r2SCAN meta-GGA gives a (10-14)-oriented surface of Ba1 C2 Cd1 O6 [R-3] an ionization potential of 5.88 eV.
r2SCAN+rVV10 gives a (1 1 2)-oriented surface of ordered Mg0.5Zn0.5Te [P-4m2] an ionization potential of 5.75 eV.
r2SCAN meta-GGA predicts that a (1 0 0)-oriented surface of α-La2S3 has an ionization potential of 6.12 eV.
r2SCAN meta-GGA predicts that a (1 1 0)-oriented surface of Ag1 B1 Te2 [I-42d] has an ionization potential of 5.17 eV.
r2SCAN meta-GGA gives the (001) surface of Ag2CdO4 [I41/amd] an ionization potential of 6.72 eV.
r2SCAN meta-GGA predicts that the (11-1) surface of NdCuTe2 [P21/c] (remark: 4f levels left out) has an ionization potential of 4.95 eV.
r2SCAN meta-GGA gives the (0001) surface of Ga3AlO6 [R-3] an ionization potential of 6.90 eV.
r2SCAN+rVV10 gives a (0 0 1)-oriented surface of Cs1 Li1 S2 Zn1 [I-4m2] an ionization potential of 2.64 eV.
r2SCAN meta-GGA gives the (100) surface of Sr9Cu2Zn4O14 [C2/m] an ionization potential of 3.33 eV.
r2SCAN meta-GGA predicts that the (110) surface of Gd3GaO6 [Cmc21] has an ionization potential of 5.36 eV.
r2SCAN meta-GGA predicts that a (11-20)-oriented surface of As4 Ga4 S1 Zn1 [R3m] has an ionization potential of 5.28 eV.
r2SCAN meta-GGA gives a (0 1 0)-oriented surface of Au1 Cu1 S1 [Cmcm] an ionization potential of 5.29 eV.